Calculated properties

According to ωB97X-D3(BJ), gaseous pyrrole⁺ (doublet, cation of: pyrrole) has a least positive Hirshfeld charge on one CH group of 0.12 e, a most positive Hirshfeld charge on one CH group of 0.28 e, a Hirshfeld charge on the NH group of 0.19 e, a lowest Hirshfeld spin population on one CH group of 0.1, a highest Hirshfeld spin population on one CH group of 0.40 and a Hirshfeld spin population on the NH group of 0.01. According to transition-state theory on HSE06-D3(BJ)//r²SCAN+rVV10, the reaction (O)2Hf(NEtMe)2* + H2O → (O)2Hf(NEtMe)(OH)* + HNEtMe (co-reactant's ligand exchange; following O-H* + Hf(NEtMe)4 → O-Hf(NEtMe)3* + HNEtMe and then O-H* + O-Hf(NEtMe)3* → (O)2Hf(NEtMe)2* + HNEtMe; the grafted Hf is bonded to three O of the surface) on hydroxylated monoclinic HfO2(-111) with 2.3 terminal and 2.3 bridging OH/nm² (surface supercell of 1.31 nm²) (remark: r2SCAN+rVV10 missed its lab check on barriers; the products lie above the transition state) has a log10 of the rate constant of crossing the barrier in s⁻¹ (from the adsorbed state, 100 °C) of 3.3, a log10 of the rate constant of crossing the barrier in s⁻¹ (from the adsorbed state, 200 °C) of 5.3, a log10 of the rate constant of crossing the barrier in s⁻¹ (from the adsorbed state, 300 °C) of 6.7 and a log10 of the rate constant of crossing the barrier in s⁻¹ (from the adsorbed state, 400 °C) of 7.6. At the PBE0-D3(BJ)//ωB97X-D3(BJ) level, the gas-phase dissociative ionization e⁻ + Se(SiMe3)Cl → SeCl⁺ + SiMe3 + 2 e⁻ (remark: not checked against measurements) shows a thermochemical threshold energy at 0 K of 12.58 eV. According to B2GP-PLYP-D3(BJ)//ωB97X-D3(BJ), the gas-phase dissociation SiH2MeCl → SiH2Cl + CH3 (remark: not checked against measurements) has a bond dissociation energy at 0 K of 3.80 eV. According to DD-PBE0, O_i in a-InGaZnO4 (quench rate 3 K/ps) (at a site where it rests at charge 0 as a peroxide ion, with O bonded to Ga at 1.98 Å, In at 2.39 Å, In at 2.48 Å, and O bonded to Zn at 2.09 Å, Zn at 2.12 Å, Ga at 2.13 Å) (remark: a learned potential made the glass; not checked against measurements, and a related check on crystals missed; a single hole may be bound too weakly; one site in one model) has a transition level below conduction band (0/-1) of 0.68 eV and a transition level above valence band (0/-1) of 2.91 eV. At the PBEsol on r²SCAN+rVV10 geometries level, a polar o-phase (Pca21) Hf0.5Zr0.5O2 (111) layer between two grounded Rh (111) contacts (8 cation layers thick, ordered alloy, fcc Rh strained to match the film, abrupt interfaces, single domain, polarization relative to cubic fluorite) (remark: not checked against measurements) shows an out-of-plane electric field in the film (negative if it opposes the polarization) of 0.5 MV/cm. According to scalar-relativistic MP2, a single gas-phase pair of neutral Cl and Co atoms (collision treated classically, repulsive wall only, lowest state found, as a function of relative translational energy) (remark: not checked against measurements) has a momentum-transfer cross section (at 100 eV) of 2.88 Å², a momentum-transfer cross section (at 300 eV) of 1.76 Å², a momentum-transfer cross section (at 1000 eV) of 0.934 Å² and a momentum-transfer cross section (at 3000 eV) of 0.441 Å². According to LDA on r²SCAN+rVV10 geometries, an unsupported 6-cation-layer ZrO2 (010) slab cleaved from the monoclinic P21/c phase (1 substitutional (NH)_O per 27 Å² of each surface) (remark: not checked against measurements; sensitive to the arrangement of H) has a magnitude of the difference between its faces' vacuum levels of 0.00 eV.